Computed values

HSE06 ΔSCF on r2SCAN+rVV10 geometries gives a surface Ga atom (bonded to 5 O; 4.4 Å below the adsorbate-free surface's top heavy atom) beside intact adsorbed MgCp2 on OH-terminated amorphous InGaZnO4 (6.9 OH nm⁻²) (coverage 0.86 per nm²) (remark: its lab check passed, but had no case like this; one small patch, and a learned potential made the glass; the surface is metastable, as it has a lower form; partly dissociated, with a bond stretched by over 18%; a bond of the surface opens) a Ga 2p3/2 core-level shift with respect to the substrate line of 0.27 eV.